[LAK on r2SCAN geometries] amorphous InGaZnO4 (cooled at 270 K/ps), In atom (bonded to 5 O; 3.35 Å from the defect) at an O vacancy (charge 0; the missing O was bonded to 2 Ga and 1 Zn; nearest metals Zn at 1.6 Å, Ga at 1.8 Å, Ga at 1.8 Å, Zn at 3.2 Å and In at 3.4 Å) (remark: such values missed their lab check, which had only other elements; a learned potential made the glass): C_Q (e²qQ/h) of ¹¹⁵In = 185 MHz